Computed values

Within r2SCAN molecular dynamics, one impact of a neutral 5 eV F atom on initially bare Si(100), with buckled dimers (p(2×2)), after adding 13.5 F per nm² (incident along the normal, aimed at a point 0.1 Å from the highest Si atom, on a line that passes 1.30 Å from F 0.8 Å above the top and 1.50 Å from F 0.6 Å above the top, slab at 0 K, depths below the host's highest atom, negative above it) (remark: the total energy wasn't well conserved; one trajectory, not a mean) is found to have a kinetic energy (KE) of the substrate atoms at a simulation time of 58.6 fs of 2.26 eV, a kinetic energy (KE) of the substrate atoms at a simulation time of 84.7 fs of 3.22 eV, a kinetic energy (KE) of the substrate atoms at a simulation time of 108.1 fs of 4.18 eV, a kinetic energy (KE) of the substrate atoms at a simulation time of 142 fs of 2.46 eV, a kinetic energy (KE) of the substrate atoms at a simulation time of 198.2 fs of 4.00 eV and a kinetic energy (KE) of the substrate atoms at a simulation time of 223.9 fs of 3.52 eV.
Within r2SCAN molecular dynamics, one impact of a neutral 50 eV Ar atom on bare Si0.5Ge0.5(100), with buckled dimers (p(2×2)) (incident at 55° from the normal, on a line that passes 1.65 Å from Ge at the top and 1.99 Å from Ge 1.5 Å below the top, slab at 0 K, depths below the host's highest atom, negative above it) (remark: one trajectory, not a mean) is found to have a kinetic energy (KE) of the substrate atoms at a simulation time of 0.8 fs of 0.00 eV, a kinetic energy (KE) of the substrate atoms at a simulation time of 5 fs of 0.00 eV, a kinetic energy (KE) of the substrate atoms at a simulation time of 9.2 fs of 0.00 eV, a kinetic energy (KE) of the substrate atoms at a simulation time of 13.4 fs of 0.02 eV, a kinetic energy (KE) of the substrate atoms at a simulation time of 17.8 fs of 0.17 eV and a kinetic energy (KE) of the substrate atoms at a simulation time of 22.2 fs of 0.84 eV.
Within r2SCAN molecular dynamics, one impact of a neutral 5 eV O atom on reconstructed amorphous SiO$_2$ with F (incidence along the surface normal, impact parameter 0.56 Å with respect to F at 1.4 Å depth and 0.92 Å with respect to Si at 2.3 Å depth, surface temperature 0 K, depth counted downward from the top host atom) (remark: the total energy wasn't well conserved; one trajectory, not a mean; a learned potential made the glass) is found to have a kinetic energy (KE) of the substrate atoms at a simulation time of 72.8 fs of 1.12 eV, a kinetic energy (KE) of the substrate atoms at a simulation time of 88.6 fs of 1.52 eV, a kinetic energy (KE) of the substrate atoms at a simulation time of 114.9 fs of 2.25 eV, a kinetic energy (KE) of the substrate atoms at a simulation time of 139.1 fs of 1.61 eV, a kinetic energy (KE) of the substrate atoms at a simulation time of 220.1 fs of 2.03 eV and a kinetic energy (KE) of the substrate atoms at a simulation time of 261.8 fs of 1.82 eV.
One impact of a neutral 50 eV Ar atom on bare monoclinic HfO$_2$(-111) slab (angle of incidence 30° (normal = 0°), 0.55 Å from Hf 1.2 Å below the top and 1.68 Å from O 0.6 Å below the top, 0 K, depth below the topmost host atom, negative for positions above it) was studied in r2SCAN molecular dynamics (remark: one trajectory, not a mean), where its kinetic energy (KE) of the substrate atoms at a simulation time of 24.9 fs equals 12.59 eV, its kinetic energy (KE) of the substrate atoms at a simulation time of 31.4 fs equals 21.90 eV, its kinetic energy (KE) of the substrate atoms at a simulation time of 37.6 fs equals 19.68 eV, its kinetic energy (KE) of the substrate atoms at a simulation time of 43.7 fs equals 17.12 eV, its kinetic energy (KE) of the substrate atoms at a simulation time of 55.8 fs equals 14.91 eV and its kinetic energy (KE) of the substrate atoms at a simulation time of 61.8 fs equals 14.50 eV.